Calculated properties

Formula  Case  Functional  Remark  ε(+1/0) − E_VBM, a-InGaZn4O7 [eV]
indium on the hafnium site near the interface of a-HfO2 on a-InGaZn4O7  distance to interface 2 = 0.6 Å, in a-HfO2, O coordination number 7  r²SCAN  one site in one model; a metastable level in HSE06; involves a charge at which the stack's own anions bond to each other; not converged with the cell's size; the same calculation in HSE06 missed its lab check  0.83